Calculated properties

compound; symmetry; system; method; remark; result
amorphous Ga-Zn oxide (Ga:Zn = 2:1); -; "Zn atom (bonded to 4 O; 2.47 Å from the defect) at interstitial H (charge +1; as a hydroxyl; nearest metals Ga at 2.4 Å, Ga at 2.5 Å, Zn at 2.5 Å, Ga at 2.6 Å and Ga at 3.4 Å)"; LAK on r²SCAN geometries; "such values missed their lab check; a learned potential made the glass; includes a lasting rearrangement of the glass"; ⁶⁷Zn quadrupolar coupling constant C_Q -17.2 MHz
monoclinic hafnium oxide; -; Zr_Hf-Mg_Hf, charge -1, spin 1/2, about C1 symmetry, nucleus: O with 3 Hf at 2.04 to 2.18 Å, 2.71 Å from the atom with the most spin; DFT-HSE06; this charge is never the stable one; "isotropic hyperfine interaction with the oxygen-17 nucleus -10.5 MHz; A_dip(¹⁷O) (A∥ = A_iso + 2A_dip) -8.15 MHz; net spin within the atom's Voronoi cell 0.045 electrons; l = 0 projected spin population in the atom's PAW sphere 0.002 electrons; net p-electron spin within the atom's projector augmented-wave sphere 0.041 electrons"
rutile germanium dioxide; -; Ir_Ge, charge 0, spin 1/2, about D2h symmetry, nucleus: Ge with 6 O at 1.86 to 1.92 Å, 2.92 Å from the atom with the most spin, mean of 2 alike; PBEsol on HSE06 geometries; -; "CQ(⁷³Ge) -20.5 MHz; net spin within the atom's Voronoi cell -0.001 electrons"
4H-SiC; P63mc; C on Si's site next to a vacancy of Si, in its lowest form at each charge; DFT-HSE06; "the spin is unsure; not checked against measurements"; "defect relaxation volume for q = 0 -6.7 Å³; rate of change of formation energy with (001) in-plane biaxial tensile strain at charge 0 181 meV/%; lowest slope of formation energy vs. tensile strain among defect orientations, uniaxial stress along [100], charge 0 54 meV/%; strain sensitivity of the defect formation energy under [100] uniaxial tensile stress, signed maximum over orientations (q = 0) 80 meV/%"
reaction [CH3][N]1[SiH]2[N]([CH3])[C]12[CH3]* → [CH3][N]1[Si]2[N]([CH3])[C]12[CH3]* + H* on Ni/Si-terminated NiSi(010) (axes b < a < c); -; -; harmonic transition-state theory on optB88-vdW//rev-vdW-DF2; "the same calculation in rev-vdW-DF2 missed its lab check on barriers; it probably has a faster way to split"; "log10 kb (s⁻¹ per site, unit coverages) at 300 °C 7.8; log10 of the reaction probability per gas-surface collision at 300 °C 0.0"
hydroxylated α-Al2O3(0001) with 15.3 bridging OH/nm²; -; "reaction Ru(chd)(CO)3 → Ru(chd)(CO)2* + CO (neutral ligand's displacement; chd = 1,3-cyclohexadiene), 1.37 nm² supercell"; rev-vdW-DF2//r²SCAN+rVV10; "not checked against measurements; a higher saddle may lie on the way; a lower path may exist; the path ends above the lowest product, and the step's own rise may be far lower; the saddle may be that of another motion"; energetic span of the reaction path, desorption included (largest rise from any state to a later one) 2.01 eV
an O vacancy near the interface of Al2O3 on cation-terminated In0.5Ga0.5As(001); -; 0.0 Å into the amorphous Al2O3 from interface 2, the lower cation-terminated (001) face of In0.5Ga0.5As against Al2O3, total charge +1, reaction: H in the O vacancy → the vacancy + H on a nearby anion; HSE06 + transition-state theory with a kT/h prefactor; "one path at one site in one model; the products have a lower arrangement; not checked against measurements"; "log10 of the ZPE-corrected reverse rate constant in s⁻¹ at 125 °C 5.3; log10 of the ZPE-corrected reverse rate constant in s⁻¹ at 400 °C 8.7"
Ga vacancy near the interface between SiO2 and GaN(1-100); -; 1.5 Å deep in GaN, measured from interface 2, 4-fold coordinated by N; HISS; "one site in one model; one charge is only metastable; the defect moves or rebonds away from this site; the same calculation in HSE06 missed its lab check"; defect transition level (+4/+3) above EV of GaN -0.08 eV
amorphous In-Ga-Zn oxide (In:Ga:Zn = 3:2:1); -; "In atom (bonded to 6 O; 3.39 Å from the defect) at an O vacancy (charge +2; the missing O was bonded to 1 In and 2 Ga; nearest metals In at 2.3 Å, Ga at 2.3 Å, Ga at 2.4 Å, In at 2.9 Å and In at 3.4 Å)"; HSE06 on r²SCAN geometries; "such values missed their lab check, which had only other elements; a learned potential made the glass; includes a lasting rearrangement of the glass"; C_Q (e²qQ/h) of ¹¹⁵In -86 MHz
amorphous multicomponent oxide with In, Ga and Zn cations in a mole ratio of 2:3:1; -; "Ga atom (bonded to 4 O; to 5 O without the defect; 2.45 Å from the defect) at an O vacancy holding one H (charge -1; as H on metal; the missing O was bonded to 2 In and 2 Ga; nearest metals Ga at 1.8 Å, In at 2.4 Å, Ga at 2.5 Å, In at 3.1 Å and In at 3.3 Å)"; LAK on r²SCAN geometries; "such values missed their lab check; a learned potential made the glass; it may ionize in a larger cell; metals trap two of the electrons, and in HSE06 such forms are almost never as stable as charge +1"; ⁷¹Ga C_Q -10.5 MHz
CuAu-I ordered InGaAs2; P-4m2; Ag on Ga's site, net spin 0 μB at charge 0 and 1 μB at charge -1; HISS; "the spin is unsure; such values missed their lab check"; "relaxation energy in charge state 0, from the equilibrium geometry of charge state -1 0.07 eV; Huang-Rhys parameter for charge state 0, from the relaxed geometry of charge state -1 5.2; effective vibrational energy ħΩ of the charge 0 state along the 0/-1 configuration coordinate 12 meV; relaxation energy in charge state -1, from the equilibrium geometry of charge state 0 0.09 eV; Huang-Rhys parameter for charge state -1, from the relaxed geometry of charge state 0 5.9; effective vibrational energy ħΩ of the charge -1 state along the 0/-1 configuration coordinate 14 meV"
clean Ru(0001) surface; -; band of the Mo-O stretch of O bonded to Mo (one mode per cell) at the reacting site after the step MoO2Cl* → MoO2* + Cl* (earlier: MoO2Cl2 dissociates at its bond to Cl), 1.0 nm² surface cell; DFT-PBEsol; "such values missed their lab check in r2SCAN+rVV10; the product may have lower forms"; band position (harmonic approximation) 951 cm⁻¹
rearranged form of fluorinated wurtzite ZnO(10-10), with F; -; recoil ejection of F from the surface, kick along the outward normal to the F atom, which has 3 F-Zn bonds to the surface and lies 1.93 Å below the highest atom, 1.34 nm² cell at 0 K, one trajectory after a recoil of 7.238 eV; r²SCAN molecular dynamics; -; "site-projected magnetic moment of the F (atomic spheres) at 6.35 fs 0.00 μB; site-projected magnetic moment of the F (atomic spheres) at 13.07 fs 0.00 μB; site-projected magnetic moment of the F (atomic spheres) at 19.28 fs 0.00 μB; site-projected magnetic moment of the F (atomic spheres) at 27.92 fs 0.00 μB; site-projected magnetic moment of the F (atomic spheres) at 38.43 fs 0.00 μB; site-projected magnetic moment of the F (atomic spheres) at 49.03 fs 0.42 μB"
α-quartz silica; P3_221; P_Si-Mg_Si, net spin moment: 1 μB for charge -2, 0 μB for charge -3; DFT-r2SCAN; "one charge is never the lowest (negative U); the pair isn't bound at some charges; an unsure charge correction; such energies were too low in their lab check"; "vertical photoionization energy for electron emission from charge state -3 3.50 eV; vertical emission energy for radiative capture of a hole by the defect in charge state -3 3.11 eV"
tetragonal SrTiO3(001) with a TiO2 top layer, originally bare, after O-to-Cl substitution of 7.4 O per nm² at 2 Cl per replaced O; -; reaction O(surface) + 2 HCl(g) → 2 Cl(surface) + H2O(g), 1.21 nm² supercell; RPBE//r²SCAN+rVV10; "not checked against measurements; a rebuilt layer, which a real surface needn't reach"; "avg. reaction energy, zero to current coverage -1.02 eV; average reaction energy from 5.0 per nm² to this coverage -0.93 eV"
amorphous In-Zn oxide (In:Zn = 1:1); -; "O atom (bonded to 3 In and 1 Zn; 3.60 Å from the defect) at an O vacancy (charge +2; the missing O was bonded to 4 In; nearest metals In at 2.2 Å, In at 2.3 Å, In at 2.4 Å, In at 2.8 Å and Zn at 3.2 Å)"; LAK on r²SCAN geometries; "such values missed their lab check; a learned potential made the glass"; ¹⁷O quadrupole coupling C_Q (eQV_zz/h) 2.22 MHz
the gas-phase addition MoOCl3 + N2H4 → Mo(NH2NH)(OH)Cl3; -; -; transition-state theory with Eckart tunneling on r²SCAN-D4//ωB97X-D3(BJ); "not checked against measurements; may be far slower at low pressure; the pair may be trapped as a complex"; "log10 k at 100 °C (high-pressure limit, k in cm³ molecule⁻¹ s⁻¹) -18.5; log10 k at 200 °C (high-pressure limit, k in cm³ molecule⁻¹ s⁻¹) -18.0; log10 k at 300 °C (high-pressure limit, k in cm³ molecule⁻¹ s⁻¹) -17.6; log10 k at 400 °C (high-pressure limit, k in cm³ molecule⁻¹ s⁻¹) -17.2"
an O vacancy near the interface of orthorhombic Hf0.5Zr0.5O2(100) on amorphous Al2O3; -; 3.4 Å into the amorphous Al2O3 from interface 1, at a site bonded to 3 Al; DFT-HSE06; "one site in one model; a metastable level; the defect moves or rebonds away from this site; a lower structure may be missing; this method missed its lab check"; "CTL (+2/+1) relative to the o-Hf0.5Zr0.5O2 VBM 5.39 eV; (+2/+1) thermodynamic charge transition level referenced to the conduction-band minimum of orthorhombic Hf0.5Zr0.5O2, positive downward 0.17 eV; +2/+1 CTL referenced to the VBM of amorphous Al2O3 4.94 eV; energy from the +2/+1 transition level up to the amorphous Al2O3 CBM 0.50 eV"
RhCl(CO)2* on Si-terminated RhSi(011) (MnP prototype, b < a < c) at a preadsorbed Cl coverage of 7.6 nm⁻²; -; supercell area of 1.58 nm²; rev-vdW-DF2; "the layer rearranges into a higher form than its reference, and a lower one may exist; an adsorbed state may be short-lived"; adsorbate Rh–Cl bond length 2.66 Å
alpha-gallium oxide; -; N_O, defect charge +5, off-center N resembling an interstitial next to a vacancy, scattering by free carriers excluded, 1e20 defects per cm³, mean over crystal directions; PBEsol (partly with r²SCAN force constants) + T-matrix and Boltzmann transport; "the same calculation in r2SCAN missed its lab check on dopants that give free carriers; the defect's scattering is probably a little low"; "lattice thermal conductivity (T = 300 K, boundary mean free path Λb = 20 nm) 4.18 W/(m K); lattice thermal conductivity (T = 300 K, boundary mean free path Λb = 100 nm) 5.64 W/(m K); lattice thermal conductivity (T = 300 K, boundary mean free path Λb = 1000 nm) 7.88 W/(m K)"
gas-phase abstraction Rh(EtCp)(chd) + OH → Rh(cyclo[C(CH2CH2)CHCHCHCH])(chd) + H2O; -; chd: 1,3-cyclohexadiene; PW6B95-D3(BJ)//ωB97X-D3(BJ); the same calculation in ωB97M-V missed its lab check on transition metals' reaction enthalpies; ΔrH(298 K) -67.5 kJ/mol
p(2×2) buckled-dimer model of the bare Si0.5Ge0.5(100) surface; -; one impact of a neutral 35 eV Ar atom, incident along the normal, aimed at a point 0.1 Å from the highest atom, which is Ge, on a line that passes 0.09 Å from Ge at the top and 1.84 Å from Ge 1.7 Å below the top, slab at 0 K, at the moment of the greatest force on the projectile; RPBE on r²SCAN geometries; "not checked against measurements; one trajectory, not a mean"; system potential energy measured from that of the unperturbed target and the free projectile 22.67 eV
HfZrO4 (HZO); P2_1; Cd_Zr, ordered alloy; G₀W₀@r²SCAN + r²SCAN relaxation energies; "may be too deep; a charge may not be stable; the host's gap may be too narrow; the carriers probably lie mostly on the host's atoms; not converged with the cell's size; not checked against measurements"; "(0/-1) CTL above the VBM 1.41 eV; (-1/-2) CTL above the VBM 0.74 eV"
gas-phase dissociation GaCp3⁻ → GaCp2⁻ (rearranged) + Cp; -; -; ωB97M-V//ωB97X-D3(BJ); not checked against measurements; D(0 K) 0.53 eV